gas-phase reaction Zr(OMe)4(NH2Me) → Zr(OMe)4 + MeNH2 by a collision-limit estimate on ωB97M-V//PBE0-D3(BJ) (remark: not checked against measurements) -> log10 of an upper bound on the high-pressure rate constant in s⁻¹ at 200 °C 10.2, log10 of an upper bound on the high-pressure rate constant in s⁻¹ at 300 °C 11.4, log10 of an upper bound on the high-pressure rate constant in s⁻¹ at 400 °C 12.2
the gas-phase ion-pair formation e⁻ + MoO2F → MoOF⁺ + O⁻ + e⁻ by B2GP-PLYP-D3(BJ)//ωB97X-D3(BJ) (remark: not checked against measurements) -> thermodynamic threshold (T = 0 K) 13.52 eV
TiO2/SnO2 superlattice (rutile phase, (110) stacking), alternating 3 and 1 cation planes, zero stress by GGA-PBEsol (remark: not checked against measurements; the rutile cell can't hold a distortion that may lower it) -> relative energy vs. 0.75 rutile TiO2 + 0.25 rutile SnO2 82.0 meV per formula unit
freestanding (101)-oriented HfO2 thin film 8 cation layers thick, cut from the ferroelectric orthorhombic Pca2_1 phase, top and bottom surfaces each with 3 adsorbed H2O per 36 Å² cell, polar direction c by r²SCAN+rVV10 (remark: not checked against measurements; it may have no barrier to the lower form; only metastable) -> d_avg(H2O–cation) for 1-coordinate H2O at the negative polar surface 2.26 Å, average Bader charge of H2O coordinated to 1 cation on the negatively polarized surface 0.01 e
aqueous cleavage of the Si-O bond of Si(OH)-O at a corner of the cage Si4O6, whose other corners bear H (a cluster model of SiO2) by acid hydrolysis with H3O⁺, explicit solvation by 3 further H2O, 1 mol dm⁻³ etchant, by an associative mechanism by PBE0-D3(BJ)/SMD//B3LYP-D4 (remark: this method missed its lab check; probably too high, as the hydronium must stay beside the bond) -> ΔG_RC relative to isolated reactants (T = 25 °C) 27.1 kJ mol⁻¹, activation free energy from the separated reactants to the first transition state (Si–O bond formation) at 25 °C 68.6 kJ mol⁻¹, G_rel of the intermediate (adduct, 25 °C, separated reactants as reference) 56.9 kJ mol⁻¹, Gibbs free energy of TS2 (Si–O bond cleavage with 2 H transfers) relative to the separated reactants at 25 °C 66.0 kJ mol⁻¹, Gibbs free energy of the product complex relative to the separated reactants at 25 °C -30.1 kJ mol⁻¹
surface reaction BHOH_ads → BH_ads + OH_ads over Ru(0001) by rev-vdW-DF2 (remark: this method missed its lab check; a bond is so stretched that an adsorbate may be little more than its pieces) -> reaction barrier measured from the adsorbed reactant 1.70 eV
clean Ir(111) surface, Al atom (in AlCl2; bonded to 2 Cl, and to 3 Ir of the surface) of the adsorbed product of the step AlCl3 → AlCl2* + Cl*, surface coverage 0.98 nm⁻² by RPBE ΔSCF on r²SCAN+rVV10 geometries (remark: not checked against measurements; the product may have lower forms) -> ΔBE(Al 2p3/2) vs. Al bonded to 3 Cl in gas-phase AlCl3, after adding the work function Φ of the adsorbate-free surface -3.98 eV
HfO2 (Pbcn, SG 60) with iron at 6.25% of cation sites, charge neutrality being kept by oxygen vacancies at 1.56% of oxygen sites, zero stress, one Hf30Fe2O63 special quasirandom structure (SQS) by r²SCAN+rVV10 (remark: not checked against measurements) -> energy relative to the polar o-phase (Pca2_1) 65.9 meV per formula unit
a shorted capacitor of wurtzite Al0.67Sc0.33N (0001) between Mo(110) electrodes, 6 cation planes thick, ordered alloy with zigzag chains of the rarer cation, bcc Mo strained to fit the film, abrupt single-domain model by TASK on r²SCAN+rVV10 geometries (remark: the same calculation in r2SCAN+rVV10 missed its lab check; the film is so thin that its interfaces distort its middle; includes any change in the interface's bonding) -> electron barrier change ΔΦ_n upon polarization switching (away from the electrode minus toward it) -0.54 eV
Cl-substituted monolayer MoS2 with 2.9 S atoms per nm² replaced, reaction S(surface) + HCl(g) + 1/2 H2(g) → Cl(surface) + H2S(g), surface unit cell of 1.40 nm² by HSE06//r²SCAN+rVV10 (remark: not checked against measurements) -> integral reaction energy at this coverage, averaged from zero coverage 1.72 eV, mean ΔE_rxn from 1.4 nm⁻² up to this coverage 1.71 eV
quartz-type germanium dioxide, Mg_Ge defect by DD-RSH-CAM (remark: the host's gap may be too wide) -> (−/2−) level relative to the valence band maximum 4.95 eV, (−/2−) level's depth below the conduction band minimum 3.72 eV
wurtzite AlN with Sc on 16.7% of the cation sites, (0001) film at -2% biaxial strain, one quasi-random Al40Sc8N48 cell by GGA-PBEsol (remark: the same calculation in r2SCAN+rVV10 missed its lab check) -> thickness coupling coefficient kt² 7.0 %